First-principles data

the reaction BHCl* → BH* + Cl* on Mo(110) / RPBE//rev-vdW-DF2 / forward barrier E<sub>a</sub>,fwd, referenced to the adsorbed reactant: 0.44 eV